DFT results

When the (0001) surface of Ra3Mo2O9 in R-3m is calculated with band alignment (HSE06, as a correction to r²SCAN+U) (remark: about 0.7 eV more on a face of like energy; the crystal distorts in a learned potential), the minimum carrier injection barrier from GaAs at the lowest-energy surface in HSE06 is 0.02 eV.